DFT results

formula & symmetry & functional & magnetic moment [μB/atom] \\
\hline
monoclinic Cu2 Fe2 Pt3 & C2/m, No. 12 & DFT (PBEsol) & 0.92 \\